Calculated properties

3C-SiC (F-43m), selenium replacing carbon, charge state +2 / PBEsol (partly with r2SCAN force constants) + T-matrix (remark: not checked against measurements; the defect's scattering is probably a little low; a charged defect's resonance can depend on the cell's size) / lowest resonant phonon-scattering frequency, sharp or broad, from the scattering phase shifts: 5.0 THz
Pd2Si (P-62m), diffusion of interstitial aluminum / PBEsol on r2SCAN geometries (remark: not checked against measurements; a lower path may be missing) / Em along [001]: 3.48 eV / Em (3D), upper bound: 3.75 eV / dissolution energy of Al at the rate-limiting saddle point (reference: bulk aluminum): 2.89 eV
wurtzite ZnO (P63mc), interstitial nickel atom, 1 × 10^20 defects per cm^3, each with charge +2 and 2 unpaired electrons, no phonon scattering by free carriers / r2SCAN + T-matrix and Boltzmann transport (remark: this method missed its lab check on dopants that give free carriers; the defect's scattering is probably a little low; leaves out scattering by the defect's spin or reorientation; the longest shear waves are probably too slow) / mean phonon-defect scattering rate at 0.5 THz (force-constant perturbation only): 0.045 ns⁻¹ / mean phonon-defect scattering rate at 1 THz (force-constant perturbation only): 0.68 ns⁻¹
tetragonal rutile SnO2, palladium replacing tin, -1 charge state, S = 1/2, approximate C2h symmetry / HSE06 / total spin-up minus spin-down population of the O atoms: 0.33 electrons / total spin-up minus spin-down population of the Pd atoms: 0.65 electrons / total spin-up minus spin-down population of the Sn atoms: 0.01 electrons
alpha-quartz GeO2 (P3121), Al on Ge's site next to Y on Ge's site, charge -1, spin 1/2, about C1 symmetry, nucleus: Ge with 4 O at 1.71 to 1.75 Å, 3.58 Å from the atom with the most spin / DD-PBE0 on HSE06 geometries (remark: the isotropic part lacks core polarization) / a_iso(⁷³Ge): 1.50 MHz / uniaxial part (A∥ − A_iso)/2 of the Ge-73 hyperfine tensor: 0.04 MHz
free-standing (100) slab of nonpolar orthorhombic (Pbcn) ZrO2 with 6 cation layers, Miller indices referred to a 5.0 × 5.6 × 5.2 Å cell, 1 HF adsorbed per 29 Å² surface cell on each side / r2SCAN+rVV10 (remark: not checked against measurements; the Pbcn crystal isn't quite a minimum) / γ_surf (mean of both faces, relative to the crystal and free HF at 0 K): 0.66 J/m2 / ΔE vs. bulk m-phase (P21/c) and free HF at 0 K: 342.0 meV per cation
Ti (P63/mmc), Ir migration by the interstitial mechanism / r²SCAN / local magnetic moment on Ir in the transition state: 0 μ_B / V_rel (saddle point): 18.0 Å3 / shortest Ir-Ti interatomic distance at the saddle point: 2.30 angstrom
P-4m2 phase of GaAlAs2 in which zinc substitutes for 12.5% of the aluminum atoms (1.4×10²¹ dopants per cm³), ordered alloy, periodic dopants in charge state q = 0, undoped lattice parameters from r2SCAN, w/o SOC / HSE06 on r2SCAN geometries (remark: this method missed its lab check) / optical bandgap increase with EF lowered rigidly in the undoped host bands to give the same hole count: 0.389 eV / rigid-band optical mass of the undoped host at the same hole density: 0.494 mₑ / bare plasma frequency ωp of the pristine host under rigid-band p-type doping to the same carrier density: 1.95 eV
OH- and H-covered (10-10) face of AlN (one OH on each topmost aluminum, one H on each topmost nitrogen), etch step *Al + *NH2 + HCl(g) → *Al-Cl + NH3(g) (HCl turning NH2 into NH3; once the site has reacted with 1 HCl), cell area 0.93 nm² / r2SCAN+rVV10 (remark: the surface is metastable, as it has a lower form) / zero-point energy term in the adsorption energy of the pre-reaction complex: 0.04 eV
non-crystalline In–Ga–Zn oxide with [In]:[Ga]:[Zn] = 2:1:2, In atom (bonded to 5 O at 2.12 to 2.25 Å), pristine structure from quench run 5 / HSE06 on r2SCAN geometries (remark: such values missed their lab check, which had only other elements; a learned potential made the glass) / C_Q (e²qQ/h) of ¹¹⁵In: -152 MHz
bare amorphous InGaZnO4, one impact of a neutral 15 eV Ar atom, incident along the normal, on a line that passes 0.86 Å from O 2.0 Å below the top and 1.02 Å from Zn 2.0 Å below the top, slab at 0 K, at the moment of the greatest force on the projectile / r2SCAN+rVV10 on r2SCAN geometries (remark: not checked against measurements; one trajectory, not a mean; a learned potential made the glass) / potential energy referenced to the undisturbed surface and a distant projectile: 9.04 eV
amorphous In-Ga-Zn oxide (In:Ga:Zn = 3:1:1), O atom (bonded to 3 In and 1 Zn; 3.36 Å from the defect) at an O vacancy holding one H (charge -1; as H on metal; the missing O was bonded to 2 In and 2 Zn; nearest metals Zn at 1.9 Å, In at 2.2 Å, In at 2.3 Å, Zn at 2.3 Å and Zn at 3.0 Å) / HSE06 on r2SCAN geometries (remark: such values missed their lab check; a learned potential made the glass; it may ionize in a larger cell; metals trap two of the electrons, and in HSE06 such forms are almost never as stable as charge +1) / ¹⁷O quadrupole coupling constant (C_Q): 2.07 MHz
BP/WSSe heterobilayer (BP above, WSSe ordered Se–W–S bottom to top) in the AbA Ac stacking, stacking sequence read from the bottom up, capital letters denote anions, lattice-matched by strain / rev-vdW-DF2 (remark: not checked against measurements; sensitive to the choice of valence shells) / total energy relative to AbA Ba stacking: 27.06 meV per unit cell / interlayer spacing d (between the facing atomic planes): 3.671 angstrom
β-Si3N4(10-10) covered with NH2 (4.5 nm⁻²) and NH (4.5 nm⁻²), band of the wag of NH2 bonded to Si (mixed with the bend of NH bonded to Hf and Si; motion of the slab's own bonds; the lower in wavenumber of 2 such; one mode per cell) at the reacting site after the step N-H* + HfCl4 → N-HfCl3* + HCl, 1.3 nm² surface cell / GGA-PBEsol (remark: not checked against measurements; the product may have lower forms) / infrared intensity per cell for polarization perpendicular to the surface: 5.9 km/mol
W (Pm-3n), interstitial iron atom / r²SCAN / q_Bader(Fe): -0.74 e / Fe site moment, m(Fe): 0.77 μ_B / V_rel: 15.0 Å3 / d_min(Fe-W): 2.20 angstrom
amorphous In-Ga oxide (In:Ga = 1:5), O atom (bonded to 3 Ga at 1.86 to 1.88 Å) (the 2nd highest in coupling of 3 such), defect-free, quenched sample 4 / HSE06 on r2SCAN geometries (remark: such values missed their lab check; a learned potential made the glass) / ¹⁷O quadrupole coupling constant (C_Q): 6.42 MHz